1. HfC (#225), vacancy-mediated migration of Al, substitutional on the C site, paired with V_C: RPBE on r2SCAN geometries (remark: not checked against measurements; activation energies built on it missed their lab check) migration energy for three-dimensional diffusion 2.72 eV, peak energy of the highest impurity–vacancy exchange step, measured from the most strongly bound impurity–vacancy pair 1.50 eV